Compound, Space group, System, Functional, Remark, Midgap formation energy [eV], Equilibrium charge state for a mid-gap Fermi level [e]
ZrO2, Pca21, "Ca on Zr's site, with the pure elements as reservoirs", r2SCAN with HSE06 band edges, not checked against measurements, 3.20, -2